{"compound": "monoclinic HfO2", "space_group": "P21/c", "system": "Nb on Hf's site next to Sr on Hf's site, charge -2, spin 1/2, about C1 symmetry, nucleus: O with 1 Hf at 1.98 Å, 1 Nb at 1.99 Å and 1 Sr at 2.43 Å, 1.99 Å from the atom with the most spin", "method": "DD-PBE0 on HSE06 geometries", "remark": "the sign means little, as η is near 1", "quadrupole coupling eQVzz/h of ¹⁷O [MHz]": 2.04}
{"compound": "HfZrO4", "space_group": "Pc", "system": "defect pair of lanthanum substituting for zirconium and carbon substituting for oxygen, polar orthorhombic phase, Hf and Zr in alternate (001) planes, charge 0, spin 1/2, on the O site with 1 Hf and 2 Zr at a mean 2.11 Å, about C1 symmetry, nucleus: O with 2 Hf at 2.15 to 2.18 Å and 2 Zr at 2.15 to 2.36 Å, 2.55 Å from the atom with the most spin", "method": "DD-PBE0 on HSE06 geometries", "remark": "the sign means little, as η is near 1", "quadrupole coupling eQVzz/h of ¹⁷O [MHz]": -1.25}
{"compound": "m-ZrO2", "system": "osmium substituting for zirconium, charge -3, spin 1/2, about C1 symmetry, nucleus: O with 2 Zr at 2.03 to 2.18 Å and 1 Os at 2.09 Å, 2.09 Å from the atom with the most spin", "method": "r2SCAN on HSE06 geometries", "remark": "this charge is never the stable one", "quadrupole coupling eQVzz/h of ¹⁷O [MHz]": -2.47, "net spin on the atom (in its Voronoi cell) [electrons]": 0.013}